First-principles data

Crystal  Symmetry  System  Method  Remark  Result
pseudomorphic Ir/Ag(111)  -  -  RPBE  the same calculation in r2SCAN+rVV10 missed its lab check on wetting  energy cost per film atom of growing monolayer 1 from strain-free bulk metal (negative when wetting is favoured) 1.54 eV; layer 2 addition energy per atom, relative to the equilibrium bulk metal 0.25 eV; layer 3 addition energy per atom, relative to the equilibrium bulk metal 0.25 eV; Δγ for the first monolayer, bulk-metal reference 3.22 J m-2; binding energy per atom of the first monolayer relative to free atoms (positive = bound) 4.99 eV; E_buried − E_overlayer per film atom, for the first monolayer under the top substrate layer -0.42 eV
the gas-phase reaction Mg(C5Me5)2 → Mg(C5Me5) + C5Me5  -  -  a collision-limit estimate on ωB97M-V//PBE0-D3(BJ)  not checked against measurements  log10 of an upper bound on the high-pressure rate constant in s⁻¹ at 200 °C -14.2; log10 of an upper bound on the high-pressure rate constant in s⁻¹ at 300 °C -7.9; log10 of an upper bound on the high-pressure rate constant in s⁻¹ at 400 °C -3.5
SnSe2 monolayer on a polar single-layer CuInP2Se6 substrate  -  √3×√3-on-1×1 heterostructure, rotation angle θ = 30°, misfit strain in the polar layer, which is polarized away from the SnSe2 on its Cu-free side  HSE06 on r2SCAN+rVV10 geometries  not checked against measurements  computed band gap 1.51 eV
gaseous SnCl3(StBu)  -  name: (tert-butanethiolato)trichlorotin  binary-encounter-Bethe (BEB) theory on Hartree-Fock orbitals with an ωB97M-V threshold  not checked against measurements  Maxwellian electron-impact ionization rate coefficient at T_e = 2 eV 4.3e-16 m³/s; Maxwellian electron-impact ionization rate coefficient at T_e = 3 eV 4.1e-15 m³/s; Maxwellian electron-impact ionization rate coefficient at T_e = 5 eV 3e-14 m³/s; Maxwellian electron-impact ionization rate coefficient at T_e = 10 eV 1.7e-13 m³/s
HCl_ads → Cl_ads + H_ads on the (110) surface of molybdenum  -  -  harmonic transition-state theory on RPBE//rev-vdW-DF2  probably too high; no saddle, as the path falls straight to the products  200 °C forward rate constant, log10(k/s⁻¹) 12.9; 300 °C forward rate constant, log10(k/s⁻¹) 13.0; 400 °C forward rate constant, log10(k/s⁻¹) 13.1; log10 of the site-normalized backward rate constant in s⁻¹ at unit coverages, 300 °C -5.2; log10 γ at 300 °C, γ = reaction probability per gas-surface collision -1.8
amorphous oxide with a metal composition of In:Ga:Zn = 5:1:3  -  O atom (bonded to 1 Ga and 2 Zn; 3.02 Å from the defect) at an O vacancy holding one H (charge +1; as H on metal; the missing O was bonded to 1 Ga and 2 Zn; nearest metals Ga at 1.9 Å, Zn at 2.0 Å, Zn at 2.3 Å, In at 3.0 Å and Ga at 3.4 Å)  DFT (r2SCAN)  not checked against measurements; a learned potential made the glass; without the cell's charged background, about 0.2 eV higher per unit of positive charge; with the core hole its sign may differ  ΔE_B(O 1s, initial state) with respect to the pristine-film O average 0.19 eV; ΔE_B(O 1s, initial state) with respect to the same site in the defect-free cell 0.20 eV
clean Ir(111)  -  reaction Cu(acac)2 → Cu(acac)* + acac* (dissociative adsorption), lateral cell area of 1.02 nm²  transition-state theory on rev-vdW-DF2//r2SCAN+rVV10  r2SCAN+rVV10 missed its lab check on barriers; a higher saddle may lie on the way; a lower path may exist; crowded by its periodic images; the saddle covers only a later part of the step  base-10 logarithm of the rate constant (s⁻¹) at 100 °C, with the start of the path as the reference state 11.5; base-10 logarithm of the rate constant (s⁻¹) at 200 °C, with the start of the path as the reference state 11.7; base-10 logarithm of the rate constant (s⁻¹) at 300 °C, with the start of the path as the reference state 11.8; base-10 logarithm of the rate constant (s⁻¹) at 400 °C, with the start of the path as the reference state 11.9
YPtAs  P63/mmc, #194  r2SCAN lattice parameters and atomic positions  r2SCAN + Boltzmann transport with a constant relaxation time  this method missed its lab check on Hall coefficients for a constant mean free path; so anisotropic that a polycrystal's value can lie far from the mean  ordinary R_H (B ∥ a, B → 0, 295 K) -3.18 ×10⁻¹⁰ m³/C; ordinary Hall coefficient R_0 in the low-field limit (T = 295 K, H ∥ c, negative for electrons) 28.7 ×10⁻¹⁰ m³/C; ordinary ⟨R_H⟩ (295 K, B → 0, orientation average) 7.44 ×10⁻¹⁰ m³/C
dissociation of SiIOCH(CH2N(CH3)2)(CH3)* into dmap* and SiI* on Ni/Si-terminated NiSi(111)  -  dmap: 1-dimethylamino-2-propoxide  RPBE//rev-vdW-DF2  not checked against measurements  reaction energy with each species adsorbed separately -1.00 eV
F⁺ fragment ion production via e⁻ + PbOF → PbO + F⁺ + 2e⁻ in the gas phase  -  -  ωB97M-V//ωB97X-D3(BJ)  not checked against measurements; unsure, as CCSD(T) disagrees  thermodynamic threshold energy at 0 K 20.38 eV
amorphous oxide with a metal composition of In:Ga:Zn = 4:1:1  -  In atom (with a share of the trapped electrons; neighbours O at 2.13, 2.16, 2.18 and 2.23 Å; nearest metal Zn at 3.03 Å; 1.96 Å from the defect) at an O vacancy (charge 0; the missing O was bonded to 3 In and 1 Zn; nearest metals Zn at 1.9 Å, In at 2.0 Å, In at 2.1 Å, In at 2.3 Å and In at 3.7 Å)  LAK ΔSCF on r2SCAN geometries  not checked against measurements; a learned potential made the glass; it may ionize in a larger cell  XPS chemical shift ΔE_b of the In 3d level relative to its mean in the defect-free film -0.51 eV
TaF5/α-cristobalite SiO2(101), surface groups: 2.4 OSiMe3 nm⁻² + 2.4 OH nm⁻²  -  non-dissociative adsorption, θ = 0.61 nm⁻²  r2SCAN+rVV10  distant slab atoms move, so it may depend on the cell's size; one of several forms of this termination  E_def(surface) 0.47 eV; ΔE_def of the adsorbate 0.42 eV; interaction energy (E_int) of the distorted fragments, adsorbate and surface -2.10 eV; nonlocal dispersion contribution to the adsorption energy -0.44 eV; change in zero-point energy upon adsorption 0.02 eV; largest harmonic wavenumber of the adsorbed species 735 cm^-1
formation of SiBrI2* and an adsorbed bromine atom from SiBr2I2* on silicon-terminated C49-type TiSi2(021) (Miller indices for a < c < b)  -  -  rev-vdW-DF2  not checked against measurements; the surface itself rearranges; an adsorbate has partly split  reaction energy with each species adsorbed separately -1.78 eV
gas-phase dissociation ZnMe(vinyl) → ZnMe + C2H3  -  -  r2SCAN-D4//ωB97X-D3(BJ)  not checked against measurements  D_0 3.25 eV
initially clean α-Al2O3(0001) surface with 5.1 O atoms per nm² each replaced by 2 F  -  A = 1.37 nm² per surface cell  r2SCAN+rVV10  from a provisional projection  ICOHP(F-Al), mean for added F bonded to 2 Al -5.08 eV; mean F-Al bond order (ICOBI) for added F bonded to 2 Al 0.37
rutile TiO2 supercell (8 formula units) containing 1 oxygen vacancy and 2 Al substituting for Ti  -  lowest arrangement found, (110) film strained 50% of the way to the lattice of SnO2, space group P1, the ideal rutile cell's axes a ≤ b, single domain at 0 K and fixed strain  DFT (PBEsol)  the same calculation in r2SCAN+rVV10 missed its lab check; functionals disagree on whether it's polar; the cell is polar, so this may be a frozen ferroelectric's response; its symmetry isn't settled; undoped rutile TiO2 comes out much too soft  mean zero-frequency dielectric permittivity ε(0) 140; total (electronic + ionic) out-of-plane dielectric constant 48.3; static κ along the a axis 176; static dielectric constant along b 208; total (ionic + electronic) dielectric constant in the c direction 35.2